Crystal, Space group, Method, Remark, ΔE vs. anatase [meV per atom]
rutile titanium dioxide, P42/mnm, r²SCAN, doubtful: it includes the strain energy of another functional's geometry, 11.08